Computed values

* Au4AgIn2Sn (space group Pmm2, No. 25): PET-OMat-S (machine-learned potential) lowest zone-center optical phonon frequency (negative if imaginary) 10.04 cm⁻¹
* In6AlSb2As5 (space group Cm, No. 8): PET-OMat-S (machine-learned potential) lowest zone-center optical phonon frequency (negative if imaginary) 35.13 cm⁻¹
* LaIr5 (space group P6/mmm, No. 191): MACE-MPA-0 (machine-learned potential) lowest zone-center optical phonon frequency (negative if imaginary) 32.13 cm⁻¹
* ordered AlP0.5Sb0.5 (space group R3m, No. 160), under +2.4% shear between [1-100] and [11-20]: SevenNet-l3i5+D3(BJ) (machine-learned potential) lowest zone-center optical phonon frequency (negative if imaginary) 78.57 cm⁻¹
* MoSTe (space group R3m, No. 160), biaxial ε∥ = -0.8%, (0001) plane: optB88-vdW lowest zone-center optical phonon frequency (negative if imaginary) 157.0 cm⁻¹
* RbLuSe2 (space group R-3m), +2.25% shear strain between [11-20] and [1-100]: revPBE+D3 lowest zone-center optical phonon frequency (negative if imaginary) 59.84 cm⁻¹
* YSn3 (space group Fm-3m, No. 225), P = 3 GPa: PET-OMat-S (machine-learned potential) lowest zone-center optical phonon frequency (negative if imaginary) 76.88 cm⁻¹
* scheelite ZrGeO4: DFT (PBEsol) lowest zone-center optical phonon frequency (negative if imaginary) 160.2 cm⁻¹, average electronic part of the relative permittivity 4.943, mean long-wavelength refractive index 2.223, optical birefringence (extraordinary minus ordinary) -0.062
* MgAg2SiS4 (space group I-4): BLYP lowest zone-center optical phonon frequency (negative if imaginary) 34.14 cm⁻¹
* Fe3Pt2Ni3 (space group P4mm): MACE-MPA-0 (machine-learned potential) lowest zone-center optical phonon frequency (negative if imaginary) 89.95 cm⁻¹
* NbC (space group P6_3/mmc, No. 194): DFT (PBE) lowest zone-center optical phonon frequency (negative if imaginary) 235.5 cm⁻¹
* AlGa2N3 (space group P-3m1, No. 164): PET-OMat-S+D3(BJ) (machine-learned potential) lowest zone-center optical phonon frequency (negative if imaginary) 139.0 cm⁻¹
* K4SbNbO6 (space group P3, No. 143): MACE-MPA-0 (machine-learned potential) lowest zone-center optical phonon frequency (negative if imaginary) 55.30 cm⁻¹
* ordered Si0.5Ge0.5 (space group Pmm2, No. 25), +3% biaxial strain in (001), no Poisson relaxation: PET-MAD-S 1.6 (machine-learned potential) lowest zone-center optical phonon frequency (negative if imaginary) 74.48 cm⁻¹
* YLaAl2O6 (space group P-3m1, No. 164): DFT (PBE) lowest zone-center optical phonon frequency (negative if imaginary) 98.15 cm⁻¹
* CuPt-ordered GaP0.5As0.5 (space group R3m, No. 160): DFT (PBE) lowest zone-center optical phonon frequency (negative if imaginary) 67.94 cm⁻¹
* Pb2ZrGeO6 (space group Pmm2, No. 25): MACE-MPA-0+D3(BJ) (machine-learned potential) lowest zone-center optical phonon frequency (negative if imaginary) 22.06 cm⁻¹
* TiSiC2 (space group R3m, No. 160), biaxial ε∥ = -2%, (0001) plane: DFT (PBEsol) lowest zone-center optical phonon frequency (negative if imaginary) 151.9 cm⁻¹, average electronic part of the relative permittivity 13.58, mean long-wavelength refractive index 3.685
* TiSi (space group Cmmm): DFT (LDA) lowest zone-center optical phonon frequency (negative if imaginary) 131.9 cm⁻¹
* SnO2 (space group P42/nmc): DFT (PBEsol) lowest zone-center optical phonon frequency (negative if imaginary) -30.39 cm⁻¹
* L12 ThRh3: DFT (LDA) lowest zone-center optical phonon frequency (negative if imaginary) 115.2 cm⁻¹
* NbCu5 (space group P6_322, No. 182): PET-MAD-S 1.6 (machine-learned potential) lowest zone-center optical phonon frequency (negative if imaginary) 37.60 cm⁻¹
* PbClBr (space group P4/nmm, No. 129): DFT (LDA) lowest zone-center optical phonon frequency (negative if imaginary) 33.66 cm⁻¹, average electronic part of the relative permittivity 5.515, mean long-wavelength refractive index 2.349
* HgTe (space group F-43m, No. 216), +2.4% [001] uniaxial strain: Stillinger-Weber (force field) lowest zone-center optical phonon frequency (negative if imaginary) 168.9 cm⁻¹